Calculated properties

Mo(PF₃)₆* dissociation into Mo(PF₃)₅* and PF₃* on Mo(110) with 6.8 preadsorbed NH per nm², simulation cell of 1.75 nm² in the surface plane by rev-vdW-DF2 (remark: this method missed its lab check on clean surfaces' barriers; only an estimate, as no saddle converged; the clean surface's value is doubtful) -> TS energy shift, covered minus clean surface, gas-referenced -0.04 eV
amorphous In-Ga-O with In:Ga = 1:5, Ga atom (bonded to 5 O; 3.25 Å from the defect) at interstitial H (charge -1; as a hydroxyl; nearest metals Ga at 2.2 Å, Ga at 2.3 Å, In at 2.7 Å, Ga at 3.3 Å and Ga at 3.6 Å) by LAK on r2SCAN geometries (remark: such values missed their lab check; a learned potential made the glass; the structure isn't a minimum in HSE06; it may ionize in a larger cell; metals trap two of the electrons, and in HSE06 such forms are almost never as stable as charge +1) -> ⁷¹Ga quadrupole coupling constant (C_Q) 15.5 MHz
amorphous Ga-Zn-O with Ga:Zn = 2:1, Ga atom (neighbours O at 1.88, 1.89, 1.91 and 2.34 Å; H at 1.58 Å; nearest metal Zn at 2.75 Å; 1.58 Å from the defect) at interstitial H (charge -1; as H on metal; nearest metals Ga at 1.6 Å, Zn at 1.9 Å, Ga at 3.0 Å, Ga at 3.3 Å and Ga at 3.6 Å) by HSE06 ΔSCF on r2SCAN geometries (remark: not checked against measurements; a learned potential made the glass; usually not the lowest form at this charge; includes a lasting rearrangement of the glass; without the cell's charged background, about 0.2 eV higher per unit of positive charge) -> Ga 2p binding energy relative to the average for gallium in the defect-free film -0.01 eV
Si dangling bond with one Ge, one O and one Si neighbour near the interface of HfO₂/SiO₂ on (001)-oriented Si₀.₅Ge₀.₅ strained to Si, 0.7 Å into the Si0.5Ge0.5 from interface 1, the upper (001) face of Si0.5Ge0.5 against SiO2, total charge 0, reaction: Si• + HCl → Si-Cl + H by RPBE (remark: one path at one site in one model; not checked against measurements) -> ΔE_rxn (separated reactants → separated products) 1.31 eV
alpha-quartz germania, nearest-neighbor V_O–Y_Ge pair, charge 0, spin 1/2, about C1 symmetry, nucleus: Y with 6 O at 2.07 to 3.01 Å, part of the defect, 3.47 Å from the atom with the most spin by PBEsol on HSE06 geometries (remark: this charge is never the stable one) -> ∫(ρ↑ − ρ↓) dV over the atom's Voronoi cell 0.004 electrons
(001)-oriented polar orthorhombic Hf₀.₅Zr₀.₅O₂ (space group Pca2_1) between short-circuited (110)-oriented molybdenum electrodes, 8 cation monolayers, ordered alloy, bcc Mo epitaxially strained to the film, abrupt interfaces, single domain, cubic fluorite reference for P, modified top interface (outermost cations all Sc, 1/2 O vacancies per outermost cation), P directed from the film into the top electrode by r2SCAN+rVV10 (remark: not checked against measurements; the film became distorted at an interface) -> normal component of the electric field within the film (negative if directed against the polarisation) -4.0 MV/cm
lone Sb adatom on pristine Si(100) (asymmetric dimers, p(2×2) periodicity) by HSE06+D3(BJ)//r2SCAN+rVV10 (remark: not checked against measurements; the adatom is metastable, as it's lower once it enters or rearranges the surface; D3's coefficients switch near this geometry) -> adsorption energy referenced to the isolated gas-phase atom (negative if bound) -3.031 eV
germanium, nearest-neighbor V_Ge–As_Ge pair, total magnetic moment 1 μB for q = -2 and 0 μB for q = -3 by HISS (remark: such values missed their lab check) -> Franck–Condon shift dFC in charge state -2, from the geometry of charge state -3 0.10 eV, Huang–Rhys factor for lattice relaxation after the charge-state change -3 → -2, evaluated in charge state -2 8.5, effective phonon frequency ħΩ for charge state -2 in the -2/-3 configuration coordinate diagram 12 meV, Franck–Condon shift dFC in charge state -3, from the geometry of charge state -2 0.13 eV, Huang–Rhys factor for lattice relaxation after the charge-state change -2 → -3, evaluated in charge state -3 10, effective phonon frequency ħΩ for charge state -3 in the -2/-3 configuration coordinate diagram 12 meV